At the GGA-PBEsol level, BaSr2SnN (No. 123) shows a theoretical band gap of 0.00 eV.
According to GGA-PBEsol, LiScPb2O6 (No. 146) (+1.6% uniaxial strain along [11-20], other dimensions held) (remark: doubtful) has a mean electronic relative permittivity of 6.364 and a long-wavelength refractive index (mean over directions) of 2.523.
According to HSE, Pt3Pd3Ge2Si (No. 38) has a density of states within about 0.2 eV of the Fermi level of 0.196 states/eV per atom.
According to r²SCAN, Ag3Al5 (Fmm2) has a lattice constant a of 5.775 Å, a lattice constant b of 8.027 Å, a lattice constant c of 11.32 Å, a density of 5.804 g/cm³ and a mean distance to the nearest neighbour of 2.783 Å.